HSE06+D3(BJ)//r²SCAN+rVV10 predicts that a cluster of 6 Fe atoms on α-cristobalite SiO2(101) terminated by 2.4 OSi(CH3)3 and 2.4 OH groups per square nanometer (lowest form found, unreacted with the surface) (remark: the same calculation in r2SCAN+rVV10 missed its lab check; may include a change of the surface itself; an atom lies within the surface; rests on an intact structure that is metastable against reacting with the surface) has a binding energy per atom relative to free atoms (positive = bound) of 1.78 eV and a binding energy relative to separate adsorbed clusters of 4 and 2 atoms (positive if bound) of 3.36 eV.
r²SCAN ΔSCF on r²SCAN+rVV10 geometries predicts that a surface In atom (bonded to 5 O, and to F of the adsorbate; 1.0 Å below the adsorbate-free surface's top heavy atom; one of 2 alike) beside intact adsorbed MoF6 on bare bixbyite In2O3(111) (coverage 0.56 per nm²) (remark: its lab check passed, but had no case like this; partly dissociated, with a bond stretched by over 18%; its calibration, in a metal, may not carry over; at best metastable, as a reacted form is lower; a bond of the surface opens) has an In 3d5/2 core-level binding energy (CLBE, from the surface's pre-adsorption vacuum level, aligned to one measured peak) of 449.50 eV.
PBEsol on r²SCAN+rVV10 geometries gives an unsupported w-GaN(10-10) film (P6_3mc, 6 cation layers) (2×1 cell, bare, doped with 1 Sc for Ga per 33 Å² cell, dopants in the middle layers) (remark: not checked against measurements) a solution energy (taking up rock-salt ScN and giving off wurtzite GaN) of 1.078 eV per Sc and a magnitude of the dopant-induced change in the vacuum potential step across the slab of 0.07 eV.
PBEsol + Landauer transport gives Mo at the Σ3 (111)[1-10] symmetric tilt grain boundary in bcc W (substituting for W, 1.44 solute atoms per nm²) (remark: the same calculation in r2SCAN missed its lab check on pure metals' clean boundaries; may not be converged) a solute contribution to the specific grain boundary resistance of 0.010 fΩ m², an areal resistance of 1.42 fΩ m², an average reflection probability R of 56.8 % and a ballistic Landauer conductance per unit area of 0.4011 ×10¹⁵ S/m².
DFT (PBEsol) predicts that the band of the bend of SiH bonded to two C and Si (the higher in wavenumber of 2 such; one mode per cell) beside the reacting site before the step C2H2(g) → C2H2* (at the two atoms of one dimer (bare Si and bare Si)) on otherwise H-terminated 3C-SiC(001)-(2×1) (1.5 nm² cell) (remark: not checked against measurements; less sure, as it couples to atoms that were held; rough, from few k-points) has a per-cell infrared absorption intensity summed over x and y in the surface plane of 310 km/mol.
HSE06 hybrid DFT gives the (Mn_Ga + N_i) complex in wurtzite GaN (space group #186) (charge +1, spin 2, about Cs symmetry, nucleus: Mn with 5 N at 1.83 to 2.03 Å, part of the defect and with the most spin) (remark: a state with opposed spins is lower; not HSE06's ground state) a spin density integrated over the atom's Voronoi cell of 3.184 electrons, an integrated s spin density inside the atomic PAW sphere of 0.021 electrons, a N_p↑ − N_p↓ in the atom's PAW sphere of 0.052 electrons and a d-orbital spin population in the atom's PAW sphere of 3.052 electrons.
HSE06 hybrid DFT predicts that Ga on Hf's site near the interface of amorphous HfO2 on amorphous InGaZn4O7 (6.0 Å into the amorphous HfO2 from interface 2, at a site bonded to 6 O) (remark: one site in one model) has a total spin magnetization in charge state -1 of 0.00 μ_B, a nearest-neighbor distance of the Ga atom, to O, charge state -1 of 1.842 Å and a partial charge of the gallium atom from intrinsic atomic orbitals, charge state -1 of 1.05 e.
DFT (PBEsol) predicts that the band of the Al-O stretch of OH bonded to Al and Hf (mixed with the bend of OH bonded to Al and Hf; one mode per cell) at the reacting site after the step O-H* + AlMe3 → O-AlMe2* + CH4 on HfO2(-111) (monoclinic, hydroxylated, terminal OH 2.3/nm², bridging OH 2.3/nm²) (1.3 nm² cell) (remark: such values missed their lab check in r2SCAN+rVV10; the product may have lower forms) has a ν̃_harm of 593 1/cm.
r2SCAN meta-GGA predicts that vacancy-compensated Gd-doped Hf0.75Zr0.25O2 (monoclinic, P21/c) with 6.25% Gd on cation sites and 1.56% vacancies on O sites (stress-free, one quasi-random Hf23Zr7Gd2O63 cell) has a one third of the trace of the static dielectric tensor at fixed strain of 18.1, a lowest principal low-frequency permittivity at constant strain, electronic plus ionic of 15.4, an ε_2^S (static, ε_1^S ≤ ε_2^S ≤ ε_3^S, principal values) of 18.6 and a largest principal static dielectric constant at fixed strain of 20.2.
r2SCAN meta-GGA gives Ge at the (20-21)[1-210] symmetric tilt grain boundary in hcp Ru (one solute atom per 0.72 nm²) (remark: this method missed its lab check) a solute binding energy at the most stable site relative to a substitutional site in bulk Ru, negative if bound of -0.63 eV.
DFT (PBEsol) predicts that diffusion of the pair of substitutional Ru and a vacancy on Si sites in bulk C11b WSi2 (remark: not checked against measurements) has a migration energy of 0.92 eV.
HSE06 on r²SCAN+rVV10 geometries gives a (110) superlattice of perovskite SrTiO3 and SrHfO3 (1 and 3 cation planes in turn, stress-free, space group P21) (remark: not checked against measurements) a calculated E_gap of 4.9 eV.
r²SCAN+rVV10 predicts that the etch step (*Ge)(*Si)Ge(OH)2 + H2O(g) → (*Si)Ge(OH)3 + *GeH (H2O breaking the Ge-Ge back bond; once the site has reacted with 1 H2O) on Si0.5Ge0.5(100)(2×1) with two H per dimer (one on each atom) (at the Ge that starts bonded to O at 1.79, O at 1.80, Si at 2.40 and Ge at 2.44 Å, whose 2.44 Å bond breaks, 1.22 nm² cell) (remark: one random arrangement of the alloy) has a newly formed Ge–O bond distance in the product state of 1.79 Å and a newly formed Ge–H bond distance in the product state of 1.54 Å.
HSE06 hybrid DFT predicts that a Tc_Ti center in antiferrodistortive SrTiO3 (charge -1, spin 1, about C2h symmetry, nucleus: Ti with 6 O at 1.87 to 2.00 Å, 3.88 Å from the atom with the most spin, mean of 2 alike) (remark: hardly checked against measurements for such a metal; some of the distortion may be the host's own) has a ⁴⁷Ti principal hyperfine coupling constant (smallest in magnitude) of -0.04 MHz, a ⁴⁷Ti principal hyperfine coupling constant (intermediate in magnitude) of 0.29 MHz, a ⁴⁷Ti hyperfine matrix eigenvalue with the largest absolute value of -1.49 MHz and a core-polarization (CP) term of the ⁴⁷Ti contact hyperfine interaction of -1.41 MHz.
r²SCAN with semicore states gives a Ga atom (bonded to 5 O at 1.88 to 2.00 Å) (the lower in coupling of 2 such) in non-crystalline In-Ga oxide of metal composition In:Ga = 1:5 (defect-free, quenched sample 4) (remark: such values missed their lab check; a learned potential made the glass) a ⁷¹Ga quadrupolar coupling constant C_Q of -25.8 MHz.
optB88-vdW//rev-vdW-DF2 gives the reaction N2H4* → 2 NH2* on Ir(111) precovered with 2.5 Me-amd per nm² (1.61 nm² cell, Me-amd: N,N'-dimethylacetamidinate) (remark: the same calculation in rev-vdW-DF2 missed its lab check on clean surfaces' barriers; any barrier to entering the layer is left out) an E_a,app (from the gas-phase reactant) of -0.90 eV.